{"formula": "4H-silicon carbide", "case": "fluorine-magnesium pair (F_C–Mg_Si), 4H polytype, charge 0, spin 1/2, on the hexagonal site of C and the quasi-cubic site of Si, about C1 symmetry, nucleus: Si with 4 C at 1.88 to 1.89 Å, 2.92 Å from the atom with the most spin", "xc": "HSE", "remark": "this charge is never the stable one; the isotropic part lacks core polarization", "eigenvalue of A(²⁹Si) closest to zero [MHz]": -32.9, "middle principal silicon-29 HFC value by magnitude [MHz]": -33.6, "²⁹Si A-tensor eigenvalue of greatest magnitude [MHz]": -40.6}